Calculated properties

Compound; Symmetry; Case; Functional; low-frequency dielectric constant used as input to AMSET; Effective polar phonon energy [meV]
PbBiVO5; P-1; -; phonons at Γ and the response to a field (r2SCAN+rVV10); 26.5; 42
AgZn2InSe4; I-42m; -; phonons at Γ and the response to a field (r2SCAN); 10.4; 27
InSbSe; Pnma, #62; temperature: 600, bands: hse06, carriers: holes, doping: 19; phonons at Γ and the response to a field (r2SCAN+rVV10); 13.4; 19
SiSe; Cmc21; -; phonons at Γ and the response to a field (r2SCAN); 10.1; 15
stannite-type Cu₂CdSiTe₄; -; -; phonons at Γ and the response to a field (r2SCAN); 12.7; 19
SrSn₃Se₄; Pm, #6; -; phonons at Γ and the response to a field (r2SCAN+rVV10); 35.1; 18
ordered CdTe₀.₂₅Se₀.₇₅; P4̄3m, #215; temperature: 300, carriers: electrons, doping: 18; phonons at Γ and the response to a field (r2SCAN+rVV10); 10.2; 24
CuMgInTe₃; C222₁, #20; temperature: 600, bands: hse06, carriers: holes, doping: 19; phonons at Γ and the response to a field (r2SCAN); 10.9; 24
AgZn₂AlTe₄; I4̄2m, #121; -; phonons at Γ and the response to a field (r2SCAN+rVV10); 10.1; 26
B1 BaTe; -; -; phonons at Γ and the response to a field (r2SCAN+rVV10); 11.1; 17
Na₂SnS₃; Cmc2₁, #36; -; phonons at Γ and the response to a field (r2SCAN); 7.3; 33
PbZrO₄; P2/c, #13; temperature: 900, bands: hse06, carriers: electrons, doping: 19; phonons at Γ and the response to a field (r2SCAN); 22.0; 68